| crystal | space group | functional | remark | bulk modulus B_0 [GPa] |
|---|---|---|---|---|
| orthorhombic Mg1 O3 V1 | Cmcm | DFT (r2SCAN) | - | 122 |
| Li3Lu3Se5S | Cm | DFT (r2SCAN) | - | 47 |
| monoclinic La1 Na2 S4 Y1 | P2/m | PET-OMat-S (machine-learned potential) | - | 41 |
| rhombohedral Ba1 Co1 La2 O12 Sr1 Te2 | R3 | DFT (r2SCAN) | - | 112 |
| tetragonal As4 Ga3 In2 Sb1 | I-4m2 | PET-MAD-S 1.6+D3(BJ) (machine-learned potential) | - | 59 |
| orthorhombic Ni1 Rh4 | Immm | DFT-PBEsol | - | 283 |
| rhombohedral Ca3 Cu7 Mg2 | R-3m | DFT (r2SCAN) | - | 64 |
| hexagonal ordered ScSe0.5S0.5 | P63/mmc | DFT-PBEsol | - | 102 |
| tetragonal Fe3 Mn1 | I4/mmm | DFT-PBEsol | doubtful | 231 |
| monoclinic As1 Cr2 P1 S8 | Cm | r²SCAN+rVV10 | - | 32 |
| NbIr3 | R-3m | DFT-PBEsol | - | 346 |
| tetragonal Hf1 O8 Sn1 Zr2 | P-42m | DFT-PBEsol | - | 228 |
| In3GaNAs3 | Cm | PET-OMat-S (machine-learned potential) | - | 58 |
| tetragonal Co2 P2 Zr1 | I4/mmm | DFT-PBEsol | - | 215 |
| orthorhombic Cu1 I1 Mg1 P1 | Pmm2 | DFT-PBEsol | - | 43 |
| monoclinic Al1 Ga1 In2 Se6 | C2/c | SevenNet-0+D3(BJ) (machine-learned potential) | - | 37 |